compound; system; functional; remark; result
an O vacancy with added S near the interface of amorphous SiO2 on amorphous InGaZnO4 (model 2); 3.2 Å into the amorphous InGaZnO4 from interface 1; r2SCAN; "one site in one model; a nearby site is lower; a lower state of another sort isn't counted; a lower structure may be missing; not checked against measurements"; "passivation reaction energy (negative if exothermic) exchanging atoms with orthorhombic S8 (Fermi level at mid-gap of amorphous InGaZnO4) -0.92 eV; ΔE for passivation by H₂S with H₂ released, negative if exothermic, EF at mid-gap of a-InGaZnO₄ -0.64 eV"
an O vacancy with added S near the interface of amorphous Al2O3 on amorphous InGaZn4O7; 0.1 Å into the amorphous Al2O3 from interface 1; HISS; "one site in one model; a nearby site is lower; a lower state of another sort isn't counted; a lower structure may be missing; the defect moves or rebonds away from this site; its depth differs with its charge; not checked against measurements"; "passivation reaction energy (negative if exothermic) exchanging atoms with orthorhombic S8 (Fermi level at mid-gap of amorphous InGaZn4O7) 0.29 eV; ΔE for passivation by H₂S with H₂ released, negative if exothermic, EF at mid-gap of a-InGaZn₄O₇ 0.79 eV"
ordinary bond between two Si atoms with extra S close to where SiO₂ meets the (001) face of silicon (interface model 3); 1.6 Å into the Si from interface 1; HISS; "one site in one model; not checked against measurements"; "passivation reaction energy (negative if exothermic) exchanging atoms with orthorhombic S8 (Fermi level at mid-gap of Si) -0.70 eV; passivation reaction energy (negative if exothermic) from H2S, releasing H2 (Fermi level at mid-gap of Si) -0.21 eV"
N-vacancy center plus extra S in the near-interface region of the Si₃N₄/Si(001) structure; 0.1 Å into the Si from interface 1; r2SCAN; "one site in one model; not checked against measurements"; "passivation reaction energy (negative if exothermic) exchanging atoms with orthorhombic S8 (Fermi level at mid-gap of Si) -3.02 eV; passivation reaction energy (negative if exothermic) from H2S, releasing H2 (Fermi level at mid-gap of Si) -2.74 eV"